Q: What does PBEsol give for MnNi3Ga2 (P-3m1) (+0.75% biaxial strain in the (0001) plane)?
A: The frequency of the lowest Γ-point optical mode (negative values denote imaginary frequencies) is 95.18 cm^-1.

Task: estimate the PET-OMAD-S (machine-learned potential) result for Au3Zn (P4/mmm, tetragonal).
Answer: frequency of the lowest Γ-point optical mode (negative values denote imaginary frequencies) 61.98 cm^-1

Q: What does r²SCAN give for SrZn2GaSi (I4mm) (+2.4% uniaxial strain along [100], other dimensions held)?
A: The frequency of the lowest Γ-point optical mode (negative values denote imaginary frequencies) is 74.12 cm^-1.

Task: estimate the Stillinger-Weber (force field) result for Cd4HgS3Te2 (R3m).
Answer: frequency of the lowest Γ-point optical mode (negative values denote imaginary frequencies) 35.28 cm^-1

Task: estimate the HSE03 result for FeAlH6 (R-3, rhombohedral).
Answer: frequency of the lowest Γ-point optical mode (negative values denote imaginary frequencies) 220.5 cm^-1

Q: What does PBEsol give for CsVS3 (C222_1, orthorhombic)?
A: The frequency of the lowest Γ-point optical mode (negative values denote imaginary frequencies) is 30.10 cm^-1.

Q: What does r²SCAN give for LiZnGe (F-43m)?
A: The frequency of the lowest Γ-point optical mode (negative values denote imaginary frequencies) is 100.3 cm^-1.

Q: What does r²SCAN give for MgPb2SnS4 (P2/m, monoclinic)?
A: The frequency of the lowest Γ-point optical mode (negative values denote imaginary frequencies) is 30.94 cm^-1.